Simulation summary

At the r²SCAN on r²SCAN+rVV10 geometries level, one Xe atom in a-SiOCN (11 at.% H, Si40O40N18C10H14 supercell) (at the diffusion bottleneck of one supercell, ring containing 9 Si, 2 C, 4 N and 3 O, centred 1.67 Å from the nearest atom of the undistorted network, closest approach Xe···H 2.48 Å) (remark: not checked against measurements; the glass is a bond-switching model) shows a permeation barrier (highest point on the lowest-barrier path through the glass, relative to the free gas) of 3.00 eV and a bottleneck energy of the easiest diffusion path through the glass, relative to the most stable site of 3.04 eV.